Calculated properties

We ran PBE+D3 on AlGa3In2AsP5 in P1 (remark: doubtful: it includes the strain energy of another functional's geometry) and found that its mixing energy relative to In2Ga3AlAs6 and In2Ga3AlP6 in the C2 structure is 3.725 meV per atom.